Calculated properties

According to ωB97X-D3(BJ), the initial complex formed between Pt(CH₃)₂(CO) and Si₂H₆ in the gas phase before the oxidative-addition step that yields Pt(SiH₃)₂(CH₃)₂(CO) (singlet) has an internuclear distance R(Si-Si) of the bond that undergoes scission of 2.33 Å, a Mayer bond order of the Si-Si bond cleaved in the reaction of 0.94, a platinum–silicon distance of the shorter bond formed during the reaction of 2.44 Å, a Mayer bond order of the shorter Pt-Si bond formed in the reaction of 0.51, a Pt–Si distance for the longer bond formed in the reaction of 3.21 Å and a bond order from Mayer analysis of the longer Pt–Si bond formed on going from reactants to products of 0.08.
According to r2SCAN+rVV10, an isolated slab with 6 metal-atom layers built from bulk ferroelectric Pca21 Hf₀.₅Zr₀.₅O₂ in the (001) orientation (polar axis c, Hf and Zr in alternate planes, with 1 × (Cl⁻ added on the positive face and H⁺ added on the negative face) per 26 Å² cell) (remark: not checked against measurements; sensitive to the arrangement of H; the k-mesh can miss a band edge) has an ionization energy I at the face with positive polarization charge of 6.77 eV, an ionisation potential at the negatively polarised face of 6.35 eV, an E_ea (positively polarised face) of 3.32 eV, an electron affinity (EA) on the face with negative polarisation charge of 2.90 eV and a calculated band gap E_g (counting any surface states) of 3.45 eV.
At the a mean-field microkinetic model on r2SCAN+rVV10//rev-vdW-DF2 (worse than guessing on published processes) level, three-reactant thermal ALD of ruthenium on the Ru(0001) facet, with a Ru(CO)₅ dose, then an O₂ dose, then a NH₃ dose (doses: 10 Pa for 2 s then 100 Pa for 10 s then 100 Pa for 10 s, with 5 s purges) (remark: this model missed its lab check; the model has no sink for the precursor's carbon, so any that stays limits growth) shows an ALD window lower temperature limit, 50–400 °C scan of 75 °C.
At the TASK level, a C dangling bond back-bonded to three Si atoms near the Al₂O₃/4H-SiC(0001) interface (1.0 Å into the 4H-SiC from interface 2, the C face, (000-1), of 4H-SiC against Al2O3) (remark: one site in one model; the same calculation in HSE06 failed its lab check) shows a defect effective U parameter centered on charge state 0 of 1.35 eV.
According to ωB97M-V//ωB97X-D3(BJ), the gas-phase dissociation ZnEt(NEtMe)⁻ → ZnEt⁻ + NEtMe (remark: not checked against measurements; the ion is at best metastable) has an E_diss at 0 K of 1.81 eV.
At the r2SCAN level, Hf₀.₂₅Zr₀.₇₅O₂ in the polar orthorhombic phase (space group Pca2_1, No. 29) with uncompensated V_O on 3.12% of O sites (stress-free, one quasi-random Zr24Hf8O62 cell, uniform polarization reversal with oxygen crossing the cation planes, through Pbcm) (remark: the same calculation in r2SCAN+rVV10 missed its lab check; real films switch at far lower fields) shows an ideal coercive field from the steepest point of the switching energy profile, forward of 14.5 MV/cm and an intrinsic coercive field from the maximum slope of the switching path, backward of 14.3 MV/cm.
According to PBE0-D3(BJ), gaseous Sr(iPrCp)2 has a molecular dipole moment of 1.87 D, an E_HOMO of -5.80 eV, a calculated E_LUMO − E_HOMO of 5.22 eV, a ZPE of 876.9 kJ mol⁻¹, a standard molar entropy at 298 K of 588 J/(mol K) and a strongest infrared absorption peak, harmonic wavenumber of 762 cm⁻¹.
According to r2SCAN, chlorine substituting for oxygen in amorphous indium gallium oxide with In:Ga = 3:1 (at an O site originally bonded to Ga at 1.81 Å, Ga at 1.99 Å, In at 2.10 Å) (remark: a learned potential made the glass; not checked against measurements; one site in one model; in a larger cell the conduction band may take its electrons; the ion has left its site, so it's more like an interstitial near a neutral vacancy) has a transition level (+/-) below E_c of -0.65 eV.
According to PBE0-D3(BJ), gaseous SrCl2 has a Sr-L bond length (L bound through Cl) of 2.598 Å, a partial charge on the central Sr from IAO population analysis of 1.85 e and a QTAIM charge on the central Sr of 1.65 e.
According to r2SCAN + Boltzmann transport with a constant mean free path, orthorhombic Ni4 Sc3 Si4 (Immm) (r2SCAN structure, axes a < b < c) (remark: this method missed its lab check; a component's sign depends on the scattering that is assumed; the bands' parts of the mean Hall coefficient nearly cancel, so unequal scattering could change even its sign) has an ordinary low-field Hall coefficient R_H for B ∥ a at 295 K (negative for electrons) of 5.49 ×10⁻¹⁰ m³/C, an ordinary Hall coefficient for B ∥ b and ω_cτ ≪ 1 at 295 K (R_H < 0 for electrons) of 4.04 ×10⁻¹⁰ m³/C, an initial slope dρ_H/dB of the ordinary Hall resistivity at 295 K for B ∥ c (negative if electron-like) of -2.00 ×10⁻¹⁰ m³/C and a directional mean of the ordinary Hall coefficient for ω_cτ ≪ 1 at 295 K (R_H < 0 for electrons) of 2.51 ×10⁻¹⁰ m³/C.
According to transition-state theory on rev-vdW-DF2//r2SCAN+rVV10, the etch step (*O)2SiF2 + HF(g) + H2O(g) → (*O)SiF3 + *OH + H2O(g) (HF breaking the Si-O back bond, with H2O as the proton's relay; once the site has reacted with 1 HF) on OH-terminated α-cristobalite SiO₂(101) (4.9 single silanols/nm²) (1.63 nm² cell) (remark: r2SCAN+rVV10 missed its lab check on barriers; the products lie above the transition state; the saddle may be that of another motion) has a log10 of the kinetic constant in s⁻¹ for the adsorbed molecule passing over the barrier at 25 °C of -3.2, a log10 of the kinetic constant in s⁻¹ for the adsorbed molecule passing over the barrier at 250 °C of 3.6 and a log10 of the kinetic constant in s⁻¹ for the adsorbed molecule passing over the barrier at 600 °C of 7.3.
At the ωB97M-V//ωB97X-D3(BJ) level, the gas-phase dissociative electron attachment e⁻ + MeOCH2CH2OMe → CH3OCH2CH2⁻ (as loosely held pieces) + OCH3 (parent molecule: 1,2-dimethoxyethane) (remark: not checked against measurements) shows a thermodynamic threshold (T = 0 K) of 2.47 eV.